Computed values

SbAs<sub>3</sub>Se<sub>6</sub> (space group P2<sub>1</sub>/m), selenium antisite on the arsenic site, 2e site, x = 0.36, y = 0.25, z = 0.95, in the growth limit that most favours the defect / r2SCAN+rVV10 with HSE06 band edges (remark: further charges may be stable) / formation energy E<sub>f</sub> of the defect with charge +1 for a Fermi level at the top of the valence band: 0.33 eV / formation energy E<sub>f</sub> of the defect with charge 0 for a Fermi level at the top of the valence band: 1.08 eV / formation energy E<sub>f</sub> of the defect with charge -1 for a Fermi level at the top of the valence band: 1.80 eV